Computed values

Ba4C2N4Br2ICl (P1) was studied in TM (remark: doubtful: it includes the strain energy of another functional's geometry), where its energy of mixing from Ba2CN2BrI and Ba2CN2BrCl in the Cm structure equals 1.551 meV/atom. Within TASK, a (100) slab of KCaAs (P4/nmm, tetragonal) (10.1 Å film) is found to have an ionization energy of 2.91 eV. Within PBEsol, a (010) slab of Na₂CuF₄ (P2₁/c, monoclinic) (9.2 Å film) is found to have a largest spin moment on one atom of 0.703 μB. The point defect V_Zr× in a sheet of HfZrSSe₃ (48-atom cell) was studied in HISS (remark: doubtful), where its ionization energy equals 6.72 eV. VNi (P4/nmm) was studied in PBEsol, where its elastic constant C13 equals 168.5 GPa, its elastic constant C33 equals 337.3 GPa, its elastic constant C44 equals 118.2 GPa and its Poisson's ratio (Hill average) equals 0.364. Within r2SCAN, the point defect V_H× in a sheet of LaHI₂ (64-atom cell, from the pure elements) is found to have a formation energy of 1.03 eV. In6NP5 (P3m1) was studied in HSE06, where its calculated gap between filled and empty levels equals 0.131 eV. Within SCAN+rVV10, Pt substituting for Pd in Pd2P (Fm-3m) (1 in 16) (remark: doubtful: it includes the strain energy of another functional's geometry) is found to have a substitution energy of 0.06 eV. Within mBEEF, Hg₂Zn₅S₆Se (Cm, monoclinic) (remark: doubtful: it includes the strain energy of another functional's geometry) is found to have a formation energy of -0.66 eV per atom. A (100) slab of MnPt₇Si₂ (I4/mmm, tetragonal) (5.9 Å film) was studied in HSE12s (remark: not the ground state; doubtful: it includes the strain energy of another functional's geometry), where its surface energy equals 1.87 J/m². Within HSE06, the point defect V_Pd× (site 1 of 5) in Pd₁₄InSb (P4/mmm, tetragonal) (32-atom cell, from the pure elements) (remark: doubtful: it includes the strain energy of another functional's geometry) is found to have a formation energy of 1.64 eV. Within r2SCAN, Sn₅Se₅S (C2/m, monoclinic) is found to have a formation energy of -0.38 eV per atom. Within HSE06, a (110) slab of Sc₄Ni₅Zn (P4/mmm, tetragonal) (4.4 Å film) is found to have a calculated band gap of 0.00 eV. Mg₆STe₄Se (C2, monoclinic) was studied in r2SCAN (remark: doubtful), where its hole mass (harmonic mean over directions) equals 0.579 m_e. A (101̄0) slab of SrAu₃ (R3̄m, rhombohedral) (12.1 Å film) was studied in PBEsol, where its density of states within about 0.2 eV of the Fermi level equals 0.292 states/eV per atom. The point defect Pt_Pd× in PtPdF₅ (C2/c, monoclinic) (28-atom cell, from the pure elements) was studied in vdW-DF3-opt1 (remark: doubtful: it includes the strain energy of another functional's geometry), where its formation energy equals 0.77 eV.